Simulation summary

| Crystal | Symmetry | Theory | net spin moment [μ_B/atom] |
|---|---|---|---|
| Ca2Ga6O11 | Pnnm | PBE0 | 0.00 |
| Ta2Al4C5 | R-3m | DFT-r2SCAN | 0.00 |